{"formula": "Ti2GeSi3", "sg": "P2/c", "xc": "PET-OMat-S (machine-learned potential)", "heat of formation [eV atom⁻¹]": -0.5}
{"formula": "NbNO", "sg": "I41md", "case": "(110) surface, 5.6 Å film", "xc": "PET-MAD-S 1.6+D3(BJ) (machine-learned potential)", "γ_surf [J/m²]": 1.6}